H-terminated Si(110) (one H per top Si atom) with 4.8 H per nm² replaced by Br, removal of one surface atom as SiBr4(g), 1.25 nm^2 surface supercell / rev-vdW-DF2//r2SCAN+rVV10 (remark: not checked against measurements; an upper bound) / ΔE$_{rem}$ (minimum over sites found, any ligands supplied by the surface) 5.82 eV